B2GP-PLYP-D3(BJ)//ωB97X-D3(BJ) run on gaseous Rh(CO)(PH3), name: carbonyl(phosphine)rhodium (remark: not checked against measurements; a ground state's spin is unsure) finished: ionization energy (adiabatic) = 7.08 eV
r²SCAN with semicore states run on amorphous oxide of In and Ga in the atomic ratio 2:1, O atom (bonded to 3 In and 1 Ga at 1.84 to 2.37 Å), quenched sample no. 1, free of defects (remark: such values missed their lab check; a learned potential made the glass) finished: C_Q (e²qQ/h) of ¹⁷O = -3.46 MHz
DFT (r2SCAN) run on amorphous In-Ga-Zn oxide (In:Ga:Zn = 4:1:1), Ga atom (bonded to 6 O; 3.25 Å from the defect) at interstitial H (charge -1; as H on metal; nearest metals In at 1.7 Å, In at 2.1 Å, In at 3.1 Å, Ga at 3.2 Å and Ga at 3.4 Å) (remark: not checked against measurements; a learned potential made the glass; usually not the lowest form at this charge; without the cell's charged background, about 0.2 eV higher per unit of positive charge; with the core hole its sign may differ) finished: ΔE_B(Ga 1s, initial state) with respect to the pristine-film Ga average = -0.07 eV, initial-state chemical shift of the Ga 1s XPS binding energy from the same atom's defect-free value = -0.17 eV
r²SCAN+rVV10 run on hydrogen-covered silicon (001)-2×1 surface containing nonrebonded SB steps, reaction GeH2(g) + H* → GeH3* (insertion in a surface bond) at a surface Si atom at a step's edge, A = 4.73 nm² per surface cell finished: Ge-Si bond length of the newly formed bond in the product = 2.39 Å, Ge-H bond length of the newly formed bond in the product = 1.52 Å